First-principles data

Task: estimate the PET-OMat-S (machine-learned potential) result for WTiNb2O8 (Cm).
Answer: V/N 13.7 A^3/atom

Q: What does PBEsol give for CdPt2Sc (P4/mmm)?
A: The elastic stiffness coefficient c13 is 114.7 GPa, the elastic stiffness coefficient c33 is 263.0 GPa, the elastic stiffness coefficient c44 is 68.68 GPa and the Poisson's ratio (Voigt–Reuss–Hill average) is 0.362.

Task: estimate the HSE06 result for La4Zn3 (R-3).
Answer: formation energy -0.24 eV/atom

Task: estimate the r2SCAN result for Ba2Pb4PdPt (Amm2).
Answer: density of states N(E) averaged over approximately EF ± 0.2 eV 0.357 states/eV per atom

Q: What does LMBJ give for ordered Ga0.5Al0.5Se (I4/mcm)?
A: The calculated direct band gap is 0.509 eV.

Task: estimate the r²SCAN+D3(BJ) result for C6H6N2OS2 (P21) (under an applied pressure of 2 GPa).
Answer: longest H bond length in the first coordination shell 1.083 Å and volumetric strain -10.11 %

Q: What does MACE-MPA-0 (machine-learned potential) give for Co4CuTi (F-43m)?
A: The longitudinal wave velocity of the polycrystalline aggregate is 6.088 km/s, the transverse acoustic velocity vT in polycrystalline form is 3.078 km/s and the ΘD (elastic) is 447.5 K.

Q: What does TASK give for Al5As4Ga3Sb4 (Cm)?
A: The conduction-band effective mass is 0.22 m0.

Q: What does MACE-MPA-0 (machine-learned potential) give for Cl6CuNiRb2 (P-3m1)?
A: The formation energy is -1.25 eV/atom.

Q: What does PBEsol give for LaLuAsBi (R3m) (on the lattice of LaLuSbBi)?
A: The density of states N(E) averaged over approximately EF ± 0.2 eV is 0.169 states/eV per atom and the ⟨vF⟩ is 5.188 10⁵ m/s.

Q: What does SevenNet-l3i5 (machine-learned potential) give for Sc2Al3SiGe (P-1) (P-1 order with 100% unlike pairs)?
A: The transverse acoustic velocity vT in polycrystalline form is 3.145 km/s and the ΘD (elastic) is 403.1 K.

Q: What does HSE06 give for Co2CuSi2 (R3m) (remark: doubtful: it includes the strain energy of another functional's geometry)?
A: The formation energy is -0.03 eV/atom.

Q: What does N12 give for As5Bi3Te6 (Pm) ((001) biaxial strain, ε = +1%)?
A: The E(ε) − E(0) is 1.008 meV/atom and the avg. in-plane stress (+ = tension) is 0.592 GPa.

Task: estimate the WC result for Ba4Pt2AuZn (P-6m2).
Answer: density of states N(E) averaged over approximately EF ± 0.2 eV 0.646 states/eV per atom

Q: What does MN15-L give for Tl2MnSnTe4 (I-42m) (+2% biaxial strain in the (001) plane)?
A: The largest single-site spin moment (m_max) is 4.610 μ_B.

Q: What does WC give for Br2FeH4O2 (C2/m) (moments alternating up-down-up-down)?
A: The largest single-site spin moment (m_max) is 3.235 μ_B and the energy referenced to the calculation started from parallel spins is 2.354 meV per Fe atom.

Task: estimate the HSE06 result for MgO6Sc2Si (R-3).
Answer: conduction-band effective mass 1.62 m0

Task: estimate the vdW-DF3-opt1 result for C4Hf2TaW (C2/m).
Answer: density of states N(E) averaged over approximately EF ± 0.2 eV 0.310 states/eV per atom

Q: What does r²SCAN+rVV10 give for B2InN3 (P63/m) (under an applied pressure of 1 GPa)?
A: The length of lattice vector a is 4.875 Å, the lattice constant c is 6.254 Å, the crystal density is 4.605 g cm⁻³, the average distance from each atom to its closest neighbor is 1.558 Å, the min. N–1NN distance is 1.464 Å and the longest N bond length in the first coordination shell is 1.468 Å.

Q: What does MACE-MPA-0 (machine-learned potential) give for Co2PdSn2 (Pmma)?
A: The arithmetic mean of the Voigt and Reuss shear moduli is 55.39 GPa, the E_VRH is 145.6 GPa, the Poisson's ratio (Voigt–Reuss–Hill average) is 0.314, the longitudinal wave velocity of the polycrystalline aggregate is 4.614 km/s, the transverse acoustic velocity vT in polycrystalline form is 2.403 km/s and the ΘD (elastic) is 317.8 K.

Task: estimate the PBEsol result for GaNSn3 (Cmcm).
Answer: crystal density 7.210 g cm⁻³, average distance from each atom to its closest neighbor 2.525 Å, length of lattice vector a 3.244 Å, unit-cell parameter b 12.56 Å, lattice constant c 9.948 Å and mean distance between the tin site and the 2 closest atoms 2.409 Å

Task: estimate the PBEsol result for BHfZr (P21/m) (P21/m ordered phase, 64% dissimilar pairs).
Answer: density of states N(E) averaged over approximately EF ± 0.4 eV 0.626 states/eV per atom and total-energy difference E − E(ordered P2/m) 1.298 meV/atom

Task: estimate the AM05 result for Ge2NbPd3 (P63/mmc).
Answer: V/N 15.1 A^3/atom

Task: estimate the PBEsol result for GeIrMoRe (F-43m).
Answer: formation energy 0.24 eV/atom

Task: estimate the PBEsol result for CsCu2RbSSe (Amm2) (remark: doubtful).
Answer: hole effective mass (harmonic mean over directions) 0.511 m0

Task: estimate the GW (G0W0 from r²SCAN) result for In2Ga5P6Sb (R3m) (+0.75% biaxial strain in the (0001) plane).
Answer: calculated direct band gap 0.905 eV

Q: What does SevenNet-l3i5 (machine-learned potential) give for BiCa2O6Zr (P21/c)?
A: The arithmetic mean of the Voigt and Reuss shear moduli is 58.76 GPa, the E_VRH is 153.2 GPa, the Poisson's ratio (Voigt–Reuss–Hill average) is 0.303, the longitudinal wave velocity of the polycrystalline aggregate is 6.086 km/s, the transverse acoustic velocity vT in polycrystalline form is 3.233 km/s and the ΘD (elastic) is 445.5 K.

Task: estimate the evGW0@r²SCAN result for CsCuC2 (P42/mmc).
Answer: calculated direct band gap 3.017 eV

Task: estimate the SG4 result for Ca3Ga2Ru2Sr (Cm) ([010]–[100] shear strain: +1.12%).
Answer: density of states N(E) averaged over approximately EF ± 0.4 eV 0.682 states/eV per atom

Q: What does HSE03 give for AgAu (Pm-3m)?
A: The V/N is 17.8 A^3/atom.

Task: estimate the MACE-MPA-0 (machine-learned potential) result for Ag4MgPd4 (I4/mmm) ((110) biaxial strain, ε = -1.5%).
Answer: V/N 16.4 A^3/atom

Q: What does PET-OMat-S (machine-learned potential) give for FeNaP2Ru (F222) (F222-ordered)?
A: The B0 is 88 GPa.